{"formula": "diamond-cubic Ge", "sg": "Fd-3m", "case": "interstitial As, in the lowest form on its migration path", "xc": "DFT (r2SCAN)", "remark": "a rival form or path lies close; this method missed its lab check", "V_rel (q = +1, EF = VBM) [Å³]": 31.7, "Ω_rel for q = +1 with EF at the conduction-band minimum [Å³]": 39.2}
{"formula": "amorphous In-Ga-Zn-O (In:Ga:Zn = 2:1:1)", "case": "O atom (bonded to 2 In, 1 Ga and 1 Zn at 1.89 to 2.28 Å), quenched, defect-free, sample ID 2", "xc": "LAK on r2SCAN geometries", "remark": "such values missed their lab check; a learned potential made the glass", "nuclear quadrupole coupling constant C_Q of ¹⁷O [MHz]": -1.89}
{"formula": "copper dialuminide", "sg": "I4/mcm, tetragonal", "case": "freestanding 1.84-nm-thick (110)-oriented thin film, 17-atomic-layer slab with two Al-terminated surfaces, each cleaved 1.35 Å above the underlying Al layer, top side carrying an ordered H adlayer of 4.9 × 10¹⁴ atoms/cm²", "xc": "DFT (r2SCAN)", "remark": "this method missed its lab check on elements' work functions", "electron work function W, mean of the top and bottom sides [eV]": 4.37}
{"formula": "InAl7N8", "sg": "Cm", "case": "Co on In's site, an ordered alloy", "xc": "hybrid DFT (HSE06)", "closest cobalt–nitrogen distance, charge state +1 [Å]": 1.88, "off-center displacement of Co (charge state +1) [Å]": 0.02, "closest cobalt–nitrogen distance, charge state 0 [Å]": 1.92, "off-center displacement of Co (charge state 0) [Å]": 0.02, "closest cobalt–nitrogen distance, charge state -1 [Å]": 2.00, "off-center displacement of Co (charge state -1) [Å]": 0.01}
{"formula": "bare anatase TiO2(101)", "case": "ordered monolayer of the carboxylic acid C3H6O2 (R-COOH → RCOO* + H*, R = ethyl, H* on a surface anion), 2.58 molecules per nm², 1 per cell", "xc": "BEEF-vdW on rev-vdW-DF2 geometries", "remark": "not checked against measurements", "monolayer formation energy per molecule from the uncoated substrate and the vapor (negative values favorable) [eV]": -0.97}
{"formula": "dangling bond on a Ge atom back-bonded to two Ge and one Si, near the interface between SiO2 and unstrained Si0.25Ge0.75(001)", "case": "0.5 Å into the Si0.25Ge0.75 from interface 2, Fermi level at the VBM of Si0.25Ge0.75, against H2 molecules", "xc": "DFT (r2SCAN)", "remark": "one site in one model; not checked against measurements", "formation energy relative to the H-passivated site (q = +1) [eV]": 1.69, "formation energy relative to the H-passivated site (q = 0) [eV]": 0.97, "formation energy relative to the H-passivated site (q = -1) [eV]": 0.76}
{"formula": "single hydrogen atom on the (111) face of iridium", "xc": "transition-state theory on RPBE with r2SCAN+rVV10's prefactor", "remark": "the same calculation in r2SCAN+rVV10 missed its lab check on barriers", "adatom hop rate per path along the easy diffusion direction at 25 °C [s⁻¹]": 1.1e+11, "adatom hop rate per path along the easy diffusion direction at 100 °C [s⁻¹]": 3e+11, "adatom hop rate per path along the easy diffusion direction at 250 °C [s⁻¹]": 1e+12}
{"formula": "nitrogen substituting for oxygen in amorphous InGaZnO4 generated with a cooling rate of 270 K/ps", "case": "O site, first shell in the undefected cell: 2 Ga at 1.83, 1.99 Å + 2 In at 2.21, 2.45 Å", "xc": "hybrid DFT (HSE06)", "remark": "a learned potential made the glass; not checked against measurements, and a related check on crystals missed; the RPA puts such levels lower in energy; one site in one model; may include the glass's own relaxation", "(+1/-1) level's depth below the conduction band minimum [eV]": 1.07}
{"formula": "amorphous HfO2 film on amorphous SiO2", "case": "Si atom (bonded to 3 O at 1.65 to 1.74 Å and 1 Ti at 2.61 Å; bonded to the added Ti; 1.3 Å into the amorphous SiO2 from the interface) at Ti on Hf's site (charge -4; spin moment 2 μB; at the interface) in a stack", "xc": "PBEsol ΔSCF on HSE06 geometries", "remark": "atoms' shifts narrowly missed their lab check; one small model of the interface; the mean of any spin-split line; includes a wider rearrangement of the stack; atoms move off their sites; the frozen core made Si's shifts 12% too large in test molecules", "Si 2p CLS vs. the same atom with the defect absent [eV]": -2.27}
{"formula": "the gas-phase reaction InMe2(O2CH) → InMe2 + O2CH", "xc": "PBE0-D3(BJ)", "reactant In-O distance to the leaving group [Å]": 2.262, "total Wiberg-Mayer bond order to the leaving ligand": 0.68, "net Bader charge on the leaving group in the reactant [e]": -0.74, "electronic dissociation energy to frozen fragments [kJ/mol]": 487}
{"formula": "reaction of adsorbed RuCl2(CO)3 with adsorbed SiH3 to form adsorbed RuCl(CO)3 and SiH3Cl on CsCl-type RuSi(110) with mixed Ru/Si termination", "xc": "RPBE//rev-vdW-DF2", "remark": "a lower path, on which other bonds change too, may exist; a much lower path may exist", "activation energy relative to the separately adsorbed reactants [eV]": 1.50}
{"formula": "aluminum arsenide", "case": "As vacancy, charge state +1, free-carrier scattering neglected, defect concentration 1 × 10²⁰ cm⁻³, T = 300 K, RTA", "xc": "PBEsol (partly with r2SCAN force constants) + T-matrix and Boltzmann transport", "remark": "the same calculation in r2SCAN missed its lab check on dopants that give free carriers; the defect's scattering is probably a little low; a lower structure may have been missed; this charge state may not be the stable one; rough, as an atom is too loosely held to be harmonic", "upper cutoff frequency for 50% of the cumulative phonon thermal conductivity [THz]": 2.2, "phonon MFP at 50% thermal conductivity accumulation [nm]": 30}
{"formula": "clean Cu(111) surface versus an a-Al2O3 surface with 7.2 OH groups per nm²", "case": "initial uptake of methoxo(methyl)bis(methylcyclopentadienyl)hafnium with no inhibitor, P_prec = 10 Pa", "xc": "transition-state theory on rev-vdW-DF2//r2SCAN+rVV10 (no better than guessing on published processes)", "remark": "this method missed its lab check on sticking probabilities; first steps on ideal surfaces, not a film's selectivity; one patch of a glass that a learned potential made; the limits are for a further step that takes 1 s or no time; the slab has a lower form; this approach missed its lab check on selectivity; uptake on Cu(111) may be too high", "lower limit of log10 of the uptake-rate ratio Cu(111)/Al2O3 at 150 °C": -8.4, "lower limit of log10 of the uptake-rate ratio Cu(111)/Al2O3 at 250 °C": -6.4, "lower limit of log10 of the uptake-rate ratio Cu(111)/Al2O3 at 350 °C": -5.1, "upper limit of the log10 uptake-rate ratio Cu(111)/Al2O3 at 150 °C": -0.2, "upper limit of the log10 uptake-rate ratio Cu(111)/Al2O3 at 250 °C": 0.3, "upper limit of the log10 uptake-rate ratio Cu(111)/Al2O3 at 350 °C": 0.5}
{"formula": "aqueous C6H14NO3⁻ ion", "case": "singlet, protonated at alcohol O ×2; ligand, in any protonation state: triethanolamine", "xc": "B3LYP-D4/C-PCM with no outer waters", "highest harmonic frequency [1/cm]": 3074}
{"formula": "reaction 11/3 CoAl(s) + Co(CO)3(NO)(g) → 4/3 Al2O3(s) + AlN(s) + 14/3 Co(s) + 3 C(s)", "xc": "RPBE//rev-vdW-DF2", "remark": "this method missed its lab check, putting depositions too far uphill", "reaction energy (electronic) [eV]": -11.39, "Gibbs reaction energy at 200 °C, all gases at 1 bar each [eV]": -9.62, "Gibbs reaction energy at 300 °C, all gases at 1 bar each [eV]": -9.27, "Gibbs reaction energy at 400 °C, all gases at 1 bar each [eV]": -8.91}
{"formula": "a Si dangling bond (backed by one Ge, one O and one Si) with added SH near the interface of HfO2/SiO2 on Si0.75Ge0.25(001) strained to Si", "case": "0.6 Å into the Si0.75Ge0.25 from interface 1, the upper (001) face of Si0.75Ge0.25 against SiO2", "xc": "DFT (r2SCAN)", "remark": "one site in one model; this method missed its lab check", "bond length S-H (q = 0) [Å]": 1.343, "S-H stretch harmonic vibrational frequency in the 0 charge state [1/cm]": 2650, "anharmonic S-H stretch wavenumber, charge state 0 [1/cm]": 2544, "harmonic S-D stretch wavenumber at charge state 0 [1/cm]": 1903, "S-D stretch frequency including anharmonicity, defect charge 0 [1/cm]": 1848}